{"compound": "C", "space_group": "Fd-3m", "system": "Mg on C's site next to a vacancy of C, charge -2, spin 1, about D3d symmetry, nucleus: C with 4 C at 1.50 to 1.55 Å, 1.5 Å from the atom with the most spin, mean of 6 alike", "method": "r²SCAN on HSE06 geometries", "remark": "in a test radical the isotropic part was over 25% off the all-electron value", "isotropic HFCC for ¹³C [MHz]": -5.12, "dipolar ¹³C hyperfine coupling constant T (A∥ = a_iso + 2T) [MHz]": 0.40}
{"compound": "monoclinic Al3N4Y", "space_group": "Cm", "system": "rhenium-for-yttrium substitution (Re_Y), an ordered alloy", "method": "HSE06 hybrid DFT", "remark": "a charge may not be stable", "lowest charge state that is stable [e]": -2}
{"compound": "hydroxylated α-cristobalite SiO2(101) (single silanols, 4.9 OH/nm²)", "system": "reaction O-WF3(OH)2* + H2O → O-WF2(OH)3* + HF (co-reactant's ligand exchange; following O-H* + WF6 → O-WF5* + HF and then O-WF5* + H2O → O-WF4(OH)* + HF and then O-WF4(OH)* + H2O → O-WF3(OH)2* + HF; the grafted W is bonded to one O of the surface), 1.63 nm² cell", "method": "transition-state theory on HSE06-D3(BJ)//r²SCAN+rVV10 with a ωB97M-V cluster correction", "remark": "r2SCAN+rVV10 missed its lab check on barriers; a higher saddle may lie on the way; the products lie above the transition state", "decadic logarithm of the unimolecular rate constant (s⁻¹) for reaction of the adsorbed complex at 300 °C": 1.7, "decadic logarithm of the unimolecular rate constant (s⁻¹) for reaction of the adsorbed complex at 400 °C": 3.2}
{"compound": "the reaction Ta(N(CH3)2)4(NH2)* → Ta(N(CH3)2)3(NH2)* + N(CH3)2* on N-terminated ε-TaN(10-11)", "method": "rev-vdW-DF2", "length of the breaking Ta-N bond in the transition state [Å]": 2.81, "abs(ν_imag) at the TS, rigid slab [cm⁻¹]": 46, "net atomic Bader charges summed over the adsorbate in the transition state [e]": -0.24, "zero-point vibrational energy correction to the forward reaction barrier [eV]": 0.02}